{"formula": "VSnO₄", "sg": "I4₁md", "xc": "r2SCAN+U", "elastic shear modulus [GPa]": 103, "modulus of elasticity [GPa]": 266}